First-principles data

In$_2$CS (R3m) was studied in DFT (PBEsol), where its a-axis length equals 3.795 Å and its unit-cell edge length c equals 19.82 Å.